CsInZnF6 (P312) by PBEsol => electron effective mass 0.61 m₀
orthorhombic ordered K2LiAl0.5Ga0.5P2 (I222, orthorhombic), P = 2 GPa by HSE06 => electron effective mass 0.69 m₀
monoclinic calcium tin chloride (CaSnCl4) (C2/m, monoclinic) by rSCAN => electron effective mass 0.87 m₀
orthorhombic mercury magnesium telluride (HgMg2Te3) (Imm2, orthorhombic) by r2SCAN => electron effective mass 0.16 m₀
tetragonal K5AgO2Se (P4/mmm, tetragonal), using the K5AgO2Po cell parameters by HISS => electron effective mass 0.59 m₀
monoclinic Al4SiO8 (C2/m, monoclinic), -3.6% biaxial strain in (001), no Poisson relaxation by PBEsol => electron effective mass 0.43 m₀
monoclinic Pb2HgSe2Cl2 (C2/m, monoclinic), using the Pb2HgS2Cl2 cell parameters by r2SCAN => electron effective mass 0.53 m₀
C6H2F4O2 (P21/c), at 0.5 GPa by mBEEF => electron effective mass 0.63 m₀
tetragonal zinc gallium aluminum sulfide (ZnGaAlS4) (I-4, tetragonal), P = 1 GPa by optB88-vdW => electron effective mass 0.27 m₀
orthorhombic barium gallium selenide (BaGa2Se4) (Cccm, orthorhombic), +0.75% equibiaxial strain in (010) by r2SCAN => electron effective mass 0.39 m₀
InSeBr (P21/m) by LDA => electron effective mass 0.17 m₀
monoclinic CuAgAl2S3Te (Cm, monoclinic) by vdW-DF => electron effective mass 0.23 m₀